First-principles data

At the DFT (PBEsol) level, YBa₄AsO₈ (Cmmm) shows a Debye temperature from elastic constants of 377.9 K.
At the DFT-LDA level, SnCd₂SSe₂ (P-3m1) shows a near-Fermi-level density of states (DOS, window half-width ≈ 0.2 eV) of 0.118 states/eV per atom.
According to rev-vdW-DF2, LiGeBiTe₃ (P3m1) has an incompressibility of 34 GPa.
At the v2-sregTM level, ZrPd2In (P4/mmm) shows a near-Fermi-level density of states (DOS, window half-width ≈ 0.2 eV) of 0.597 states/eV per atom and a Fermi-surface average of vF of 3.719 10⁵ m/s.
According to HSE06 hybrid DFT, Pd3AuSn6 (R-3m) has a formation energy from the elements of -0.43 eV atom⁻¹.
At the DFT (PBEsol) level, HgCd₂Mg₃Se₆ (P3m1) (at p = 8 GPa) shows a V/N of 24.1 Å³ per atom.
At the r2SCAN meta-GGA level, Ni₂W (Cmcm) (+1% (001) biaxial strain) shows a near-Fermi-level density of states (DOS, window half-width ≈ 0.2 eV) of 0.709 states/eV per atom, a strain energy of 3.755 meV per atom and an avg. in-plane stress (+ = tension) of 5.156 GPa.
According to r²SCAN+D3(BJ), ordered TiW₀.₅Mo₀.₅S₄ (Imm2) has a V/N of 18.5 Å³ per atom.
At the r2SCAN meta-GGA level, Pt₃Cu₂IrMo₂ (Pmm2) shows a ρ of 15.84 g/cm3, an average nearest-neighbor distance of 2.688 angstrom, an a-axis lattice constant of 2.722 angstrom, a lattice constant b of 4.394 angstrom, a lattice constant c of 9.607 angstrom and an average nearest-neighbor distance at the 12-coordinate Cu site of 2.721 angstrom.
At the DFT (PBEsol) level, ZnHfF6 (P-31c) shows a V/N of 13.9 Å³ per atom.
At the DFT (PBEsol) level, Al₆Fe₅ (Immm) shows a largest Al–ligand distance in the first coordination shell of 3.167 angstrom.
According to DFT (PBEsol), ZnNaRbSe₂ (C2/c) has a V/N of 28.4 Å³ per atom.
According to PET-OMat-S (machine-learned potential), CoIn6 (P4/mmm) (+1% uniaxial strain along [100]) has a V/N of 24.0 Å³ per atom.
According to DFT-LDA, AlFe₆Si (R-3m) (remark: doubtful: the result may owe much to the strain of another method's geometry) has a near-Fermi-level density of states (DOS, window half-width ≈ 0.2 eV) of 0.836 states/eV per atom and a spin polarization around the Fermi energy of -28.16 %.
According to r2SCAN meta-GGA, TiCr₄C₅ (R-3m) has a ρ of 5.786 g/cm3, an average nearest-neighbor distance of 2.067 angstrom, an a-axis lattice constant of 2.963 angstrom, a lattice constant c of 35.77 angstrom and an average nearest-neighbor distance at the 6-coordinate Cr site of 2.073 angstrom.
At the vdW-DF level, SnSiO4 (P312) (P312 order with 88% unlike pairs) (remark: doubtful: it includes the strain energy of another functional's geometry) shows a ΔE vs. P63 order of -2.368 meV per atom.